At the r2SCAN+U level, CuCs4Ge2O7 (P-1, #2) shows a mean Bader charge on cesium atoms of 0.86 e, a mean Bader charge on copper atoms of 1.06 e, a mean Bader charge on germanium atoms of 2.38 e and a mean Bader charge on oxygen atoms of -1.32 e.
According to r2SCAN+U shifted to the HSE06 gap, CoMgNa2F7 (Imma, #74) has a refractive index extrapolated to infinite wavelength of 1.44, an ε_inf of 2.08, a n(589 nm) of 1.46, a birefringence Δn at long wavelengths of 0.005, a birefringence at 589 nm of 0.007 and an Abbe number of 37.
According to r²SCAN, La3Pt4As4 (Immm) has an interband part of Im ε(ω) at a photon energy of 0.5 eV of 37, an interband part of Im ε(ω) at a photon energy of 0.75 eV of 31, an interband part of Im ε(ω) at a photon energy of 1 eV of 27, an interband part of Im ε(ω) at a photon energy of 1.25 eV of 18, an interband part of Im ε(ω) at a photon energy of 1.5 eV of 15 and an interband part of Im ε(ω) at a photon energy of 2 eV of 13.
According to r²SCAN, Ga6Ir4Ca (I-42m, #121) has a mean Bader charge on calcium atoms of 1.42 e, a mean Bader charge on iridium atoms of -1.18 e and a mean Bader charge on gallium atoms of 0.55 e.
At the r2SCAN+rVV10 level, U3NaK3S8 (R-3m, #166) shows a S 3p-band center vs. VBM (occupied states) of -2.83 eV.
At the r²SCAN level, CuIrCoGe (F-43m, #216) shows an unscreened free-electron (Drude) plasma energy of 4.90 eV, a ħω of the lowest plasmon of 20.58 eV, a plasmonic FOM (−Re ε/Im ε) at 633 nm of 0.21, a solar-weighted absorptance of an optically thick sample of 38 %, a T_vis of a 10 nm film of 28 % and an absorptive part ε_2 of the interband dielectric function averaged from 800 to 2500 nm of 45.
At the r²SCAN level, Au5Sc4La (P4/mmm, #123) shows a computed band-gap energy of 0.00 eV.
At the r²SCAN level, CuMg3Ca4 (P4/mmm, #123) shows a shear modulus of elasticity of 13.2 GPa, a tensile modulus of 34.3 GPa, a Poisson ratio (ν) of 0.30, a theoretical density of 2.14 g/cm3, a K of 28.7 GPa and an A_U of 3.1.
Measurements on Bi2Sn2O7 (phase not stated) find an optical gap of 2.79 eV (powder, direct-transition Tauc plot, UV-vis diffuse reflectance). According to HSE, cubic bismuth stannate has a computed direct gap E_g^dir of 4.21 eV, a computed band gap with SOC of 3.36 eV and a computed E_g^dir (with SOC) of 3.68 eV.
According to r²SCAN, Ag2OF2 (C2/m) has an elastic constant C11 of 47.9 GPa, an elastic constant C12 of 23.7 GPa, an elastic constant C13 of 25.5 GPa, an elastic constant C22 of 43.7 GPa, an elastic constant C23 of 42.0 GPa and an elastic constant C33 of 48.6 GPa.
At the r²SCAN level, Al5Ag (Pmmm, #47) shows a CIE L* of 93, a redness (a*) of 1, a b* (CIELAB color) of -1 and a CIE 1976 a,b chroma of 1.
At the r2SCAN+rVV10 level, Tl3NaRb4Br8 (R-3m, #166) shows a first-neighbor distance r(Na–Br) of 3.14 Å, a first-neighbor distance r(Tl–Br) of 3.30 Å and a first-neighbor distance r(Rb–Br) of 3.36 Å.
According to r²SCAN, IrLaSiN (P4/nmm, #129) has an unscreened free-electron (Drude) plasma energy of 3.82 eV, a smallest principal value of unscreened ħω_p of 3.73 eV, a ħω of the lowest plasmon of 1.03 eV, an onset of interband transitions of 1.23 eV, a photon-energy span of the clear window above the plasmon of 0.20 eV and a solar-weighted absorptance of an optically thick sample of 64 %.
At the r²SCAN level, CuY3Se2 (C2/m, #12) shows an unscreened plasma frequency of 2.19 eV, an rms Fermi velocity ⟨v_F²⟩^(1/2) of 2.68 ×10⁵ m/s, an interconnect figure of merit ρλ of 29.7 ×10⁻¹⁶ Ω m², a smallest intraband plasma frequency of 1.87 eV, a Drude plasma energy (maximum over directions) of 2.34 eV and a ρλ product along the best axis of 26.1 ×10⁻¹⁶ Ω m².
At the r²SCAN level, RhZrSr (P4/nmm, #129) shows an E_f of -0.48 eV/atom.
At the r2SCAN+rVV10 level, K3La3PaS8 (R-3m) shows an E_f of -2.13 eV/atom.